Calculated properties

| formula | space group | theory | result | expt. |
|---|---|---|---|---|
| rock-salt MgO | - | PET-MAD-S 1.6+D3(BJ) (machine-learned potential) | average lattice thermal conductivity at 300 K 61.31 W/mK; direction-averaged lattice contribution to the thermal conductivity at 300 K with every element isotopically pure 72.77 W/mK | thermal conductivity = 37.7 W/(m K) (298 K) |
| calcite CaCO3 | R-3c, no. 167 | PET-MAD-S 1.6 (machine-learned potential) | average lattice thermal conductivity at 300 K 3.288 W/mK; in-plane (⊥ c) lattice thermal conductivity at 300 K 3.154 W/mK; κ_L along the c axis at 300 K 3.558 W/mK; direction-averaged lattice contribution to the thermal conductivity at 300 K with every element isotopically pure 3.306 W/mK | thermal conductivity = 3.59 W/(m K) (calcite), thermal conductivity = 4.5 W/(m K) (calcite, in the basal plane, 300 K), thermal conductivity = 5.39 W/(m K) (calcite, single crystal, along c, 273 K) |